HfIn3Sc2 in P4/mmm, tetragonal; HSE06; calculated band gap 0.00 eV